DFT results

Calculations on T2-phase Nb5GeB2 (spin-orbit: if heavy) with anisotropic Eliashberg theory in r2SCAN yield an anisotropic Eliashberg Tc with the r2SCAN functional (incl. SOC correction, if any) of 0.0 K.
With anisotropic Eliashberg theory in r2SCAN, we obtain for L12 ScAl3 (space group Pm-3m) an anisotropic Eliashberg Tc with the r2SCAN functional (incl. SOC correction, if any) of 0.0 K.
Calculations on CoGe2 (space group Fm-3m) with anisotropic Eliashberg theory in r2SCAN yield an anisotropic Eliashberg Tc with the r2SCAN functional (incl. SOC correction, if any) of 2.2 K.
With anisotropic Eliashberg theory in r2SCAN, we obtain for orthorhombic niobium gallium silicide NbGaSi (space group Cmcm) an anisotropic Eliashberg Tc with the r2SCAN functional (incl. SOC correction, if any) of 0.0 K.
With anisotropic Eliashberg theory in r2SCAN, we obtain for orthorhombic Mg6Rh5Cu intermetallic (space group Immm) an anisotropic Eliashberg Tc with the r2SCAN functional (incl. SOC correction, if any) of 0.0 K.
With anisotropic Eliashberg theory in r2SCAN, we obtain for tetragonal NiAl2 intermetallic (space group I4/mmm) an anisotropic Eliashberg Tc with the r2SCAN functional (incl. SOC correction, if any) of 0.0 K.
With anisotropic Eliashberg theory in r2SCAN, we obtain for monoclinic Sc3PdGa3 intermetallic (space group C2/m) an anisotropic Eliashberg Tc with the r2SCAN functional (incl. SOC correction, if any) of 0.0 K.
With anisotropic Eliashberg theory in r2SCAN, we obtain for V3GaC (space group Cmcm) an anisotropic Eliashberg Tc with the r2SCAN functional (incl. SOC correction, if any) of 2.3 K.
Calculations on orthorhombic ZrGeSi (space group Cmcm) (spin-orbit: if heavy) with anisotropic Eliashberg theory in r2SCAN yield an anisotropic Eliashberg Tc with the r2SCAN functional (incl. SOC correction, if any) of 0.0 K.
Calculations on Sc4AsS3 (space group I4/mmm) with anisotropic Eliashberg theory in r2SCAN yield an anisotropic Eliashberg Tc with the r2SCAN functional (incl. SOC correction, if any) of 2.0 K.
Calculations on rhombohedral zirconium niobium carbide ZrNb2C2 (space group R-3m) (spin-orbit: if heavy) with anisotropic Eliashberg theory in r2SCAN yield an anisotropic Eliashberg Tc with the r2SCAN functional (incl. SOC correction, if any) of 0.0 K.
With anisotropic Eliashberg theory in r2SCAN, we obtain for orthorhombic Y4MgAg3 intermetallic (space group Pmmm) an anisotropic Eliashberg Tc with the r2SCAN functional (incl. SOC correction, if any) of 0.7 K.